SnGe$_{4}$SeTe$_{4}$ in Cm, monoclinic was studied in r2SCAN, where its minimum first-shell distance around Te equals 2.797 Å and its distance from Te to its farthest first-shell neighbor equals 3.358 Å.

Within PBEsol, Ge$_{2}$BiSbTe$_{5}$ in Cm, monoclinic is found to have a minimum first-shell distance around Te of 2.734 Å and a distance from Te to its farthest first-shell neighbor of 3.251 Å.

Within r2SCAN+D3(BJ), WMo$_{3}$SeTe$_{7}$ in Pm, monoclinic is found to have a minimum first-shell distance around Te of 2.693 Å and a distance from Te to its farthest first-shell neighbor of 2.818 Å.

ordered PbSe$_{0.4}$Te$_{0.6}$ in C2/m, monoclinic was studied in PBEsol, where its minimum first-shell distance around Te equals 3.164 Å and its distance from Te to its farthest first-shell neighbor equals 3.255 Å.

Within PBE+D3(BJ), ordered Mo$_{0.25}$W$_{0.75}$Te$_{2}$ in Pm, monoclinic is found to have a minimum first-shell distance around Te of 2.708 Å and a distance from Te to its farthest first-shell neighbor of 2.819 Å.

Within PBE+D3(BJ), ordered W$_{0.5}$Mo$_{0.5}$Te$_{2}$ in Cm, monoclinic is found to have a minimum first-shell distance around Te of 2.716 Å and a distance from Te to its farthest first-shell neighbor of 2.724 Å.

NbW$_{3}$Se$_{6}$Te$_{2}$ in Pm, monoclinic was studied in PBE+D3(BJ), where its minimum first-shell distance around Te equals 2.722 Å and its distance from Te to its farthest first-shell neighbor equals 2.768 Å.

monoclinic Sn4SSeTe2 in Pm, monoclinic was studied in r2SCAN, where its minimum first-shell distance around Te equals 2.955 Å and its distance from Te to its farthest first-shell neighbor equals 3.538 Å.

Within PBEsol, ordered Cd$_{0.75}$Hg$_{0.25}$Te in Cm, monoclinic is found to have a minimum first-shell distance around Te of 2.810 Å and a distance from Te to its farthest first-shell neighbor of 2.824 Å.

Within PBE+D3(BJ), Hf2S2SeTe in Pm is found to have a minimum first-shell distance around Te of 2.836 Å and a distance from Te to its farthest first-shell neighbor of 2.944 Å.

Within PBE, Mg$_{2}$Cd$_{3}$HgTe$_{6}$ in Cm, monoclinic is found to have a minimum first-shell distance around Te of 2.819 Å and a distance from Te to its farthest first-shell neighbor of 2.886 Å.

Within PBE+D3(BJ), TiPtTe$_{4}$ in P2/m, monoclinic is found to have a minimum first-shell distance around Te of 2.694 Å and a distance from Te to its farthest first-shell neighbor of 2.773 Å.

Within PBEsol, an ultrathin sheet of TeMoO$_{6}$ (in-plane strain: +3%, biaxial) (remark: doubtful) is found to have a minimum first-shell distance around Te of 1.765 Å and a distance from Te to its farthest first-shell neighbor of 2.031 Å.

An ultrathin sheet of HfPtS$_{2}$Te$_{2}$ (uniaxial strain of +2% in the sheet plane, transverse to the shortest primitive vector) was studied in PBEsol (remark: doubtful), where its minimum first-shell distance around Te equals 2.636 Å.

W3MoSe2Te6 in Pm was studied in r2SCAN+D3(BJ), where its minimum first-shell distance around Te equals 2.694 Å and its distance from Te to its farthest first-shell neighbor equals 2.802 Å.

Ge$_{3}$Sb$_{2}$Se$_{3}$Te$_{3}$ in C2/m, monoclinic was studied in PBEsol, where its minimum first-shell distance around Te equals 2.874 Å and its distance from Te to its farthest first-shell neighbor equals 3.022 Å.